Calculated properties

ordered TiS$_{0.25}$Se$_{0.25}$Te$_{1.5}$, atomically thin sheet; PBE+D3(BJ); work function 4.85 eV
HfSnSe2S2, sheet, +0.8% uniaxial strain in its plane, at right angles to a shortest lattice vector; TPSS (remark: doubtful); work function 6.08 eV
MoSnSe$_4$, freestanding sheet; r²SCAN; work function 5.61 eV
Sn$_5$CuO$_6$, freestanding sheet; PBEsol (remark: doubtful); work function 4.81 eV